formula	symmetry	theory	bulk modulus [GPa]
TiVMoCo	P4mm	MACE-MPA-0 (machine-learned potential)	203